First-principles data

Ba4PoS3 [C2/m, no. 12]; DFT-HSE06; calculated band-gap energy: 2.19 eV